First-principles data

1. orthorhombic Cs₃Au₆Tl₅ in Immm: r2SCAN, for the best-conducting or the mean polarisation energy ħω_pl of the lowest plasma resonance (highest-conductivity or mean polarisation) 6.98 eV
2. hexagonal HfTaPt₆ in P6₃/mmc, wavelength: 555, thickness: 200: PBEsol, for the best-conducting or the mean polarisation (remark: above a zero of ε1 at 0.33 eV that is too damped to count) energy ħω_pl of the lowest plasma resonance (highest-conductivity or mean polarisation) 13.56 eV
3. cubic NiCu₇ in Fm3̄m: r2SCAN, for the best-conducting or the mean polarisation (remark: above a zero of ε1 at 4.65 eV that is too damped to count) energy ħω_pl of the lowest plasma resonance (highest-conductivity or mean polarisation) 10.63 eV
4. rhombohedral InSb₂Te₄ in R3̄m, wavelength: 633, thickness: 10: r2SCAN+rVV10, for the best-conducting or the mean polarisation (remark: above a zero of ε1 at 0.41 eV that is too damped to count) energy ħω_pl of the lowest plasma resonance (highest-conductivity or mean polarisation) 15.70 eV
5. tetragonal PbLa₂O₂ in I4/mmm: r2SCAN+rVV10, for the best-conducting or the mean polarisation energy ħω_pl of the lowest plasma resonance (highest-conductivity or mean polarisation) 2.00 eV
6. CsCl-type SnTe: r2SCAN, for the best-conducting or the mean polarisation (remark: above a zero of ε1 at 1.31 eV that is too damped to count) energy ħω_pl of the lowest plasma resonance (highest-conductivity or mean polarisation) 15.55 eV
7. L21 Pd₂MnSb: r2SCAN, for the best-conducting or the mean polarisation (remark: above a zero of ε1 at 1.44 eV that is too damped to count) energy ħω_pl of the lowest plasma resonance (highest-conductivity or mean polarisation) 12.52 eV
8. body-centered tetragonal Sn in I4/mmm: r2SCAN, for the best-conducting or the mean polarisation energy ħω_pl of the lowest plasma resonance (highest-conductivity or mean polarisation) 13.43 eV
9. orthorhombic ScReAl in Imma: r2SCAN, for the best-conducting or the mean polarisation (remark: above a zero of ε1 at 1.50 eV that is too damped to count) energy ħω_pl of the lowest plasma resonance (highest-conductivity or mean polarisation) 18.71 eV
10. tetragonal LaCo₂B₂ in I4/mmm: r2SCAN, for the best-conducting or the mean polarisation (remark: above a zero of ε1 at 0.83 eV that is too damped to count) energy ħω_pl of the lowest plasma resonance (highest-conductivity or mean polarisation) 13.92 eV
11. Hf₃AlC₂ MAX phase in P6₃/mmc: r2SCAN+rVV10, for the best-conducting or the mean polarisation (remark: above a zero of ε1 at 1.66 eV that is too damped to count) energy ħω_pl of the lowest plasma resonance (highest-conductivity or mean polarisation) 17.88 eV
12. orthorhombic V₅Ge in Cmmm: r2SCAN, for the best-conducting or the mean polarisation (remark: above a zero of ε1 at 0.80 eV that is too damped to count) energy ħω_pl of the lowest plasma resonance (highest-conductivity or mean polarisation) 20.35 eV
13. rhombohedral Hf₂FeAl₃ in R3̄m, wavelength: 633, thickness: 10: r2SCAN, for the best-conducting or the mean polarisation (remark: above a zero of ε1 at 1.18 eV that is too damped to count) energy ħω_pl of the lowest plasma resonance (highest-conductivity or mean polarisation) 18.04 eV
14. ScTiAs in P4/nmm, wavelength: 633, thickness: 10: PBEsol, for the best-conducting or the mean polarisation (remark: above a zero of ε1 at 0.94 eV that is too damped to count) energy ħω_pl of the lowest plasma resonance (highest-conductivity or mean polarisation) 17.51 eV
15. tetragonal HfTiN₂ in P4/mmm: r2SCAN+rVV10, for the best-conducting or the mean polarisation energy ħω_pl of the lowest plasma resonance (highest-conductivity or mean polarisation) 2.91 eV
16. TiPtZn2 in F-43m: r2SCAN, for the best-conducting or the mean polarisation (remark: above a zero of ε1 at 0.39 eV that is too damped to count) energy ħω_pl of the lowest plasma resonance (highest-conductivity or mean polarisation) 14.43 eV